Computed values

CH3CH2OH adsorbed on Ru(0001) precovered with 1.9 (EtCp) per nm², 1.59 nm² cell
functional: rev-vdW-DF2
remark: this method missed its lab check on clean surfaces; the clean surface's cell may differ in width; it binds differently on the clean surface
adsorption energy penalty vs. the clean surface (positive = weaker binding): 0.18 eV

acac adsorbed on Co/Si-terminated CoSi(100) precovered with 15.4 Si per nm², 1.56 nm² cell, acac: acetylacetonate
functional: RPBE//rev-vdW-DF2
remark: the same calculation in rev-vdW-DF2 missed its lab check on clean surfaces; the surface itself rearranges; an adsorbed state may be short-lived; the layer is metastable; the clean surface's cell may differ in width
adsorption energy penalty vs. the clean surface (positive = weaker binding): -0.03 eV

H atom adsorbed on Mo(321) at a H precoverage of 10.8 nm⁻², periodic surface cell of 1.67 square nanometres
functional: RPBE//rev-vdW-DF2
remark: the same calculation in rev-vdW-DF2 missed its lab check on clean surfaces; the clean surface's cell may differ in width
adsorption energy penalty vs. the clean surface (positive = weaker binding): 0.44 eV

H2 adsorbed on Ir(111) precovered with 1.2 (MeCp) per nm², 1.61 nm² cell
functional: r2SCAN+rVV10//rev-vdW-DF2
remark: the same calculation in rev-vdW-DF2 missed its lab check on clean surfaces; the clean surface's cell may differ in width
adsorption energy penalty vs. the clean surface (positive = weaker binding): -0.03 eV

Al(CH3)3 adsorbed on Al/Ni-terminated NiAl(110) precovered with 7.5 Cl per nm², 0.94 nm² cell
functional: optB88-vdW//rev-vdW-DF2
remark: the same calculation in rev-vdW-DF2 missed its lab check on clean surfaces; it binds differently on the clean surface
adsorption energy penalty vs. the clean surface (positive = weaker binding): 0.22 eV

MoCl₅ on Si-terminated tetragonal MoSi₂(112) in the presence of preadsorbed hydrogen (7.3 × 10¹⁴ atoms/cm²), periodic surface cell of 1.24 square nanometres
functional: optB88-vdW//rev-vdW-DF2
remark: the same calculation in rev-vdW-DF2 missed its lab check on clean surfaces; the layer rearranges into a higher form than its reference, and a lower one may exist; it may split as it lands; an adsorbed state may be short-lived; it binds differently on the clean surface
adsorption energy penalty vs. the clean surface (positive = weaker binding): 1.08 eV

RhCl(PF3)2 adsorbed on Rh(111) precovered with 6.4 CH3 per nm², 1.57 nm² cell
functional: optB88-vdW//rev-vdW-DF2
remark: the same calculation in rev-vdW-DF2 missed its lab check on clean surfaces; it may split as it lands
adsorption energy penalty vs. the clean surface (positive = weaker binding): 0.27 eV

SiH₃ adsorbed on the Ni/Si-terminated (111) surface of NiSi at an acetylacetonate precoverage of 1.9 nm⁻², 1.54 nm² cell, acac: acetylacetonate
functional: r2SCAN+rVV10//rev-vdW-DF2
remark: the same calculation in rev-vdW-DF2 missed its lab check on clean surfaces; the clean surface's cell may differ in width
adsorption energy penalty vs. the clean surface (positive = weaker binding): 0.11 eV

Si₃H₈ adsorbed on Si-terminated TaSi₂(101̄2) precovered with 9.2 Cl per nm², periodic surface cell of 1.53 square nanometres
functional: r2SCAN+rVV10//rev-vdW-DF2
remark: the same calculation in rev-vdW-DF2 missed its lab check on clean surfaces; the surface itself rearranges; it may split as it lands; an adsorbed state may be short-lived; may include a further rebuilding of the surface; the layer is metastable; it binds differently on the clean surface
adsorption energy penalty vs. the clean surface (positive = weaker binding): 0.84 eV

CH3 adsorbed on Al-terminated θ-CuAl2(001) precovered with 2.2 acac per nm², 1.83 nm² cell, acac: acetylacetonate
functional: rev-vdW-DF2
remark: this method missed its lab check on clean surfaces; the surface itself rearranges; the layer rearranges into a higher form than its reference, and a lower one may exist; the layer has a lower arrangement that the search missed; the clean surface's cell may differ in width
adsorption energy penalty vs. the clean surface (positive = weaker binding): 0.09 eV

adsorbed SiHCl₃ on the Si-terminated (111) surface of C54-phase TiSi₂ at a preadsorbed Si coverage of 8.8 atoms nm⁻², periodic surface cell of 1.36 square nanometres
functional: RPBE//rev-vdW-DF2
remark: the same calculation in rev-vdW-DF2 missed its lab check on clean surfaces; a pose with a barely broken bond is lower; an adsorbed state may be short-lived
adsorption energy penalty vs. the clean surface (positive = weaker binding): 0.03 eV

Ni(CH2CHCH2)Cp adsorbed on Si-terminated NiSi2(111) precovered with 5.2 I per nm², periodic surface cell of 1.15 square nanometres
functional: optB88-vdW//rev-vdW-DF2
remark: the same calculation in rev-vdW-DF2 missed its lab check on clean surfaces; it binds differently on the clean surface
adsorption energy penalty vs. the clean surface (positive = weaker binding): 0.65 eV